single Ru adatom on the W(110) surface alloy with 25 at.% Sn in the outermost layer
functional: transition-state theory on r2SCAN+rVV10
remark: not checked against measurements; the added element's arrangement is assumed; the prefactor is assumed, and may be tenfold off
k<sub>ex</sub> per path, adatom ↔ surface atom (T = 25 °C): 5.6e-17 s⁻¹
k<sub>ex</sub> per path, adatom ↔ surface atom (T = 100 °C): 2.9e-11 s⁻¹
k<sub>ex</sub> per path, adatom ↔ surface atom (T = 250 °C): 9e-05 s⁻¹
k<sub>ex</sub> per path, adatom ↔ surface atom (T = 400 °C): 0.36 s⁻¹